| Crystal | Space group | Functional | Remark | Result | expt. |
|---|---|---|---|---|---|
| γ-CuI | F-43m | B3LYP | - | highest zone-centre mode frequency (LO/TO splitting included) 128 1/cm; zone-center LO phonon frequency 128 1/cm | zone-centre LO phonon = 18.7 meV (zincblende, 4 K) |
| anti-ReO3 copper(I) nitride | - | PBE+D3 | - | highest zone-centre mode frequency (LO/TO splitting included) 677 1/cm; zone-center LO phonon frequency 677 1/cm | - |
| diamond (carbon) | - | OFR2 | the same as without the splitting, since it has no polar mode | highest zone-centre mode frequency (LO/TO splitting included) 1298 1/cm | zone-centre LO phonon = 1332 cm⁻¹ (diamond) |
| KNb3O8 | Cmcm | PBE+D3 | - | highest zone-centre mode frequency (LO/TO splitting included) 978 1/cm | - |
| zirconium silicon sulfide | P4/nmm, no. 129 | rev-vdW-DF2 | the same as without the splitting, since it is a metal in rev-vdW-DF2 | highest zone-centre mode frequency (LO/TO splitting included) 342 1/cm | - |
| rock-salt titanium nitride | Fm-3m, no. 225 | PBE | the same as without the splitting, since it is a metal in PBE | highest zone-centre mode frequency (LO/TO splitting included) 506 1/cm | - |
| AlB2-type magnesium diboride | - | revPBE | the same as without the splitting, since it is a metal in revPBE | highest zone-centre mode frequency (LO/TO splitting included) 679 1/cm | - |
| B1 lithium bromide | - | r2SCAN0 | - | highest zone-centre mode frequency (LO/TO splitting included) 340 1/cm; zone-center LO phonon frequency 340 1/cm | zone-centre LO phonon = 325 cm⁻¹ (NaCl type, infrared reflectivity oscillator fit) |
| β-Bi2Mo2O9 | - | r2SCAN+rVV10 | - | highest zone-centre mode frequency (LO/TO splitting included) 922 1/cm | - |
| cubic strontium chloride | - | RPBE | - | highest zone-centre mode frequency (LO/TO splitting included) 206 1/cm; zone-center LO phonon frequency 206 1/cm | zone-centre LO phonon = 243 cm⁻¹ (fluorite) |
| scheelite-type calcium molybdate | I41/a, no. 88 | PBE+U | - | highest zone-centre mode frequency (LO/TO splitting included) 884 1/cm | - |
| fluorite-type strontium fluoride | - | PBEsol | - | highest zone-centre mode frequency (LO/TO splitting included) 381 1/cm; zone-center LO phonon frequency 381 1/cm | zone-centre LO phonon = 382 cm⁻¹ (fluorite, 298 K) |
| spinel zinc thiochromite | Fd-3m, no. 227 | r2SCAN, harmonic | with Born charges and ε∞ in PBEsol+U | highest zone-centre mode frequency (LO/TO splitting included) 386 1/cm | - |
| RbCoF3 | Pm-3m | BLYP | - | highest zone-centre mode frequency (LO/TO splitting included) 397 1/cm | - |
| rock-salt lanthanum monosulfide | - | rev-vdW-DF2 | the same as without the splitting, since it is a metal in rev-vdW-DF2 | highest zone-centre mode frequency (LO/TO splitting included) 264 1/cm | - |
| rock-salt cadmium oxide | - | HSEsol | - | highest zone-centre mode frequency (LO/TO splitting included) 484 1/cm; zone-center LO phonon frequency 484 1/cm | zone-centre LO phonon = 65.5 meV |
| hcp zinc | P63/mmc, no. 194 | revTPSS | the same as without the splitting, since it has no polar mode | highest zone-centre mode frequency (LO/TO splitting included) 186 1/cm | - |
| t-sodium thiophosphate | - | PBE+D3 | - | highest zone-centre mode frequency (LO/TO splitting included) 550 1/cm | - |
| MgAl2O4 spinel | Fd-3m | PBE0 | - | highest zone-centre mode frequency (LO/TO splitting included) 861 1/cm | - |
| Nb2CAs MAX phase | P63/mmc, no. 194 | vdW-DF2 | the same as without the splitting, since it is a metal in vdW-DF2 | highest zone-centre mode frequency (LO/TO splitting included) 534 1/cm | - |
| Sn4As3 | R-3m | rev-vdW-DF2 | the same as without the splitting, since it is a metal in rev-vdW-DF2 | highest zone-centre mode frequency (LO/TO splitting included) 164 1/cm | - |
| perovskite terbium manganite | - | r2SCAN+U, harmonic | with Born charges and ε∞ in PBEsol+U | highest zone-centre mode frequency (LO/TO splitting included) 668 1/cm | - |
| chalcopyrite copper gallium sulfide | I-42d, no. 122 | PBEsol | - | highest zone-centre mode frequency (LO/TO splitting included) 381 1/cm | - |
| CsCl-type thallium(I) bromide | Pm-3m, no. 221 | HSEsol | - | highest zone-centre mode frequency (LO/TO splitting included) 111 1/cm; zone-center LO phonon frequency 111 1/cm | zone-centre LO phonon = 101 cm⁻¹ (infrared reflectivity oscillator fit) |